First-principles data

Calculations on Cd2ZnHgS4 [Pm] (1 + 1 superlattice) with LDA yield a cell volume per atom of 23 Å^3/atom.
Calculations on F$_{2}$SSc$_{2}$Se [P2$_{1}$/m] (2/2 superlattice) with GGA-PBEsol yield an E$_{f}$ of -2.7 eV/atom.